Computed values

Formula; Functional; E − E_start [eV]
Si: the Si(001) surface with 2 F and 1 Si added, structure 62eeec; DFT (r2SCAN); -3.24